{"formula": "the reaction [CH3][N]1[SiH]2[N]([CH3])[C]12[CH3]* → cyclo[C(CH3)(NCH3)N(CH3)SiH]* on Ni(111)", "xc": "optB88-vdW//rev-vdW-DF2", "remark": "the same calculation in rev-vdW-DF2 missed its lab check; it probably has a faster way to split; only an estimate, as no saddle converged; the top lies below the separated reactants or products", "intrinsic activation energy of the surface step, from the adsorbed reactant [eV]": 0.80, "transition-state level on the energy profile, with the gas-phase reactant as zero [eV]": -2.75}
{"formula": "reaction of NbCl4I with HI to form NbCl3I2 and HCl in the gas phase", "xc": "transition-state theory with Eckart tunneling on ωB97M-V//ωB97X-D3(BJ)", "remark": "this method missed its lab check on rates", "log10 of the high-pressure-limit rate constant (cm³ molecule⁻¹ s⁻¹) at 100 °C": -18.9, "log10 of the high-pressure-limit rate constant (cm³ molecule⁻¹ s⁻¹) at 200 °C": -17.8, "log10 of the high-pressure-limit rate constant (cm³ molecule⁻¹ s⁻¹) at 300 °C": -17.1, "log10 of the high-pressure-limit rate constant (cm³ molecule⁻¹ s⁻¹) at 400 °C": -16.5}
{"formula": "monoclinic hafnium oxide", "sg": "P2_1/c, No. 14", "case": "pair made of a Nb-on-Hf substitution and a Zr-on-Hf substitution, charge -1, spin 1, about C1 symmetry, nucleus: Hf with 7 O at 2.06 to 2.25 Å, 3.39 Å from the atom with the most spin", "xc": "HSE06", "remark": "hardly checked against measurements for such a metal; the isotropic part lacks core polarization", "isotropic component of the ¹⁷⁷Hf hyperfine tensor [MHz]": 6.14, "¹⁷⁷Hf dipolar HFC A_dip (A∥ = A_iso + 2A_dip) [MHz]": -0.16}
{"formula": "MgO(100) (bare)", "case": "band of the rock of CH3 bonded to Si (the highest in wavenumber of 3 such; 2 modes per cell) at the reacting site after the step SiMe3(NMe2) → SiMe3* + NMe2*, 1.4 nm² cell", "xc": "rev-vdW-DF2", "remark": "such values missed their lab check in r2SCAN+rVV10; the product may have lower forms", "intensity-weighted band centre (harmonic) [1/cm]": 827}
{"formula": "Si dangling bond (backed by three O) with Al in place of the Si near the interface of SiO2 on Si0.75Ge0.25(001) strained to Si", "case": "3.6 Å into the amorphous SiO2 from interface 2", "xc": "HSE06", "remark": "one site in one model; shallow levels aren't counted", "charge state stable throughout the band gap of Si0.75Ge0.25 [e]": 0.00}
{"formula": "aqueous cleavage of the Ge-Ge bond of GeH2-Ge on an edge of a ten-atom cage cut from germanium and capped with H, as on a (100) face (a cluster model of germanium) by water", "case": "3 further explicit waters, in pure water, direct path with no adduct", "xc": "PBE0-D3(BJ)/SMD//B3LYP-D4", "remark": "this method missed its lab check; no saddle was found, so a constrained structure stands in for it", "Gibbs free energy of TS1 (Ge–O formation, Ge–Ge cleavage and H transfer) relative to the separated reactants at 25 °C [kJ/mol]": 165.2}
{"formula": "(101) face of α-cristobalite (SiO2) bearing 4.9 single silanols (≡Si–OH) per square nanometre", "case": "reaction O-AlMe(OiPr)* + H2O → O-AlMe(OH)* + iPrOH (co-reactant's ligand exchange; following O-H* + AlMe2(OiPr) → O-AlMe(OiPr)* + CH4; the grafted Al is bonded to one O and one OH of the surface), 1.63 nm² cell", "xc": "r2SCAN+rVV10", "TS bond length of the new Al-O bond [angstrom]": 1.82, "H-O distance at the transition state (a bond that the reaction forms, shorter of two) [Å]": 1.13, "H-O distance at the transition state (a bond that the reaction forms, longer of two) [Å]": 1.26, "transition-state O-H bond length, shorter of the two bonds broken [angstrom]": 1.15, "transition-state O-H bond length, longer of the two bonds broken [angstrom]": 1.32, "saddle-point distance R(Al···O) of the bond broken in the reaction [angstrom]": 1.87}
{"formula": "boron nitride (BN)", "case": "B PKA, hexagonal BN structure, bonded to 3 N, 192-atom cell at 0 K, at r2SCAN+rVV10's lattice, kicked about 3° off [11-20], 33° from pointing at a bonded neighbour, on a line that passes 0.1 Å from the B atom 2.5 Å ahead", "xc": "r2SCAN molecular dynamics", "peak displacement of the struck atom (35.7 eV recoil) [angstrom]": 1.90, "peak displacement of the struck atom (42.8 eV recoil) [angstrom]": 1.97, "peak displacement of the struck atom (51.4 eV recoil) [angstrom]": 2.05, "peak displacement of the struck atom (61.6 eV recoil) [angstrom]": 2.12, "peak displacement of the struck atom (74 eV recoil) [angstrom]": 2.20, "peak displacement of the struck atom (81 eV recoil) [angstrom]": 2.25}
{"formula": "ZnS (wurtzite), Mg content 33.3% of cation sites", "case": "stress-free, one quasi-random Zn32Mg16S48 cell, lowest unconstrained path found for polarization reversal in 48 formula units", "xc": "LDA", "remark": "not checked against measurements", "energy barrier to polarisation reversal, ΔEb [meV per formula unit]": 74.7}
{"formula": "reaction Ru(dmbd)(CO)3* → Ru(dmbd)(CO)2* + CO* on Al-terminated RuAl(100) precovered with 1.2 dmbd per nm²", "case": "1.61 nm² cell, dmbd: 2,3-dimethylbutadiene", "xc": "RPBE//rev-vdW-DF2", "remark": "the barrier may be far too high, as the path may not begin at the reactant's lowest pose; the saddle has no imaginary mode on a rigid slab; it binds differently on the clean surface", "change in transition-state energy from the clean surface, with both energies relative to the gas [eV]": 0.73}
{"formula": "monoclinic (P21/c) HfO2 with Li on 6.25% of the cation sites and compensating vacancies on 4.69% of the O sites", "case": "stress-free, one quasi-random Hf30Li2O61 cell", "xc": "PBEsol", "remark": "not checked against measurements", "orientationally averaged ε∞": 4.75}
{"formula": "α-alumina", "case": "Mn_{i} migration, path: the lowest for long-range travel within one plane, charge +1", "xc": "PBEsol", "remark": "a change of spin could lower the barrier; a rival form or path lies close; not checked against measurements", "activation volume for migration (positive when the barrier increases with pressure) [Å^3]": 9.0}
{"formula": "otherwise clean Si0.5Ge0.5(001)-2×1 with its in-plane lattice constant fixed to that of Si (strain −2.0%)", "case": "reaction GaCH3* → Ga* + CH3* (decomposition of an adsorbed fragment; the group's CH3 moves to a surface Ge atom that is bonded to its site) bridging neighbouring atoms of two dimers in one row (Si and Si), 2.36 nm² cell", "xc": "r2SCAN+rVV10", "remark": "one random arrangement of the alloy; the reference surface relaxed to a lower form", "d(C–Ge) at the TS (bond formed) [angstrom]": 2.51, "transition-state interatomic distance of the Ga–C bond broken in the reaction [angstrom]": 2.17, "lower bound on the imaginary vibrational wavenumber of the transition state [1/cm]": 246}
{"formula": "Al(111) with no preadsorbed species", "case": "band of the Al-C stretch of CH3 bonded to Al (one mode per cell) at the reacting site after the step SiMe3* → SiMe2* + Me* (earlier: SiMe3(NMe2) dissociates at its bond to NMe2), 1.1 nm² cell", "xc": "rev-vdW-DF2", "remark": "the product may have lower forms", "average bond length for the stretching mode [angstrom]": 1.994}
{"formula": "interstitial O near the interface of HfO2/SiO2 on Si0.75Ge0.25(001) strained to Si", "case": "0.0 Å into the Si0.75Ge0.25 from interface 1, the upper (001) face of Si0.75Ge0.25 against SiO2, bonded to 2 Si at charge 0, bonded to 2 Si at charge -2, Fermi level at the VBM of Si0.75Ge0.25, against O2 molecules", "xc": "HISS", "remark": "one site in one model; its rebonding leaves an atom further out short of a bond; not checked against measurements", "E_f (q = -2) [eV]": 0.57}
{"formula": "adsorbed Pt5 cluster on otherwise adsorbate-free wurtzite ZnO(10-10)", "case": "lowest form found, unreacted with the surface", "xc": "rev-vdW-DF2", "remark": "the same calculation in r2SCAN+rVV10 missed its lab check; the intact adatom is only metastable", "binding energy per atom relative to isolated adatoms (positive = bound) [eV]": 1.34}